First-principles data

MnCdSe2 (space group Pm) by LDA -> cell volume per atom 25 Å³/atom
LiTi2Te4 (space group Fd-3m) by GGA-PBEsol -> cell volume per atom 26 Å³/atom
CrMo3N4 (space group P-3m1), ordered P3m1 structure with 12% unlike-atom pairs by PET-OMat-S (machine-learned potential) -> cell volume per atom 10 Å³/atom
Al2YLaO6 (space group R32) by GGA-PBEsol -> cell volume per atom 10 Å³/atom